DFT results

* antiperovskite Sc₃InN (space group Pm3̄m), -1.2% [110] uniaxial strain: HSE06 hybrid DFT mean density of states in a window of roughly ±0.2 eV centred on EF 0.398 states/eV per atom, elastic strain energy 1.779 meV/atom, uniaxial stress (tension positive) -2.741 GPa
* AgZn₂Ga (space group R3m): N12 mean density of states in a window of roughly ±0.2 eV centred on EF 0.281 states/eV per atom, mean Fermi speed 10.10 10⁵ m/s
* ScTa₅ (space group Cmmm): HSE06 hybrid DFT mean density of states in a window of roughly ±0.2 eV centred on EF 1.073 states/eV per atom
* hexagonal tantalum diboride: rev-vdW-DF2 mean density of states in a window of roughly ±0.2 eV centred on EF 0.357 states/eV per atom, mean Fermi speed 8.478 10⁵ m/s
* Al4NP2Bi (space group P-4m2), on the lattice of Al4NP2Sb: BEEF-vdW mean density of states in a window of roughly ±0.2 eV centred on EF 0.130 states/eV per atom
* Ta₂MnFeRu₄ (space group I4/mmm): PBEsol+SOC mean density of states in a window of roughly ±0.2 eV centred on EF 0.843 states/eV per atom, max. atomic spin moment ms 3.300 μ_B, magnitude of the largest atomic orbital magnetic moment 0.096 μ_B
* MnP-type NiSi (space group Pnma), +2.25% uniaxial strain along [010]: AM05 mean density of states in a window of roughly ±0.2 eV centred on EF 0.242 states/eV per atom, elastic strain energy 1.964 meV/atom, uniaxial stress (tension positive) 2.424 GPa
* PdAl₃ (space group P2₁/m): GGA-PBEsol mean density of states in a window of roughly ±0.2 eV centred on EF 0.307 states/eV per atom